Calculated properties

We ran HSE06 on Ge incorporated on the Hg sublattice (Ge_Hg) in zinc blende mercury(II) selenide (1 in 16) and found that its calculated largest eigenvalue gap in the neighborhood of the Fermi level is 0.517 eV and its calculated energy gap between occupied and unoccupied states is 0.517 eV. Measurements on undoped HgSe (F-43m) find a band gap of 0.0 eV (zero-gap material).

We ran LDA on Zn incorporated on the Ga sublattice (Zn_Ga) (site 1 of 2) in monoclinic Ga₂Al₃P₃Sb₂ in Cm (1 in 6) and found that its calculated largest eigenvalue gap in the neighborhood of the Fermi level is 0.585 eV and its calculated energy gap between occupied and unoccupied states is 0.000 eV.

When a neutral Se-on-Ge antisite defect (Se_Ge) (site 5 of 7) in monoclinic Ge₇S₃Se₂Te₂ in Cm (42-atom cell, from the pure elements) is calculated with HSE06 (remark: doubtful: it includes the strain energy of another functional's geometry), the formation energy E_f is 1.01 eV.

When a neutral vacant Al site (Va_Al) (site 2 of 4) in triclinic GaAl₂N₂P in P1 (24-atom cell, from the pure elements) is calculated with r2SCAN, the formation energy E_f is 3.75 eV.

We ran PET-MAD-S 1.6 (machine-learned potential) on Sc4Au3In in R-3m and found that its bulk modulus B is 96 GPa.

When H incorporated on the O sublattice (H_O) (6-fold site) in A-type yttrium sesquioxide (5.56% H) is calculated with r2SCAN (remark: doubtful), the M_tot per cell is 0.000 μ_B and the largest atomic spin magnetic moment is 0.000 μ_B.

When a neutral La interstitial in La4Zn3Bi8 in Fmm2 (30-atom cell, from the pure elements) is calculated with rev-vdW-DF2 (remark: doubtful: it includes the strain energy of another functional's geometry), the formation energy E_f is 1.82 eV.

We ran SCAN on a neutral Li vacancy (site 6 of 6) in Li3TaO4 in P2/c (48-atom cell) and found that its M_tot per cell is 1 μ_B and its largest atomic spin magnetic moment is 0.161 μ_B.

We ran HSE06 on the (110) surface of MgPtAgGa in F-43m (4.5 Å film) and found that its work function is 3.63 eV.

We ran LDA on the (11-20) surface of TiMnSb in P63/mmc (6.7 Å film) (remark: doubtful: it includes the strain energy of another functional's geometry) and found that its E_surf is 1.25 J m-2.

When monoclinic TiMnSe₄ in C2/m is calculated with rev-vdW-DF2, the D(E) averaged from about 0.2 eV below to about 0.2 eV above E_F is 0.409 states/eV per atom, the spin polarization near the Fermi level is -25.35 % and the largest atomic spin magnetic moment is 2.690 μ_B.

When the (1 0 0) face of tetragonal Y₂Sc₂Ge₂N in I4/mmm (4.3 Å film) is calculated with LDA, the work function is 2.96 eV.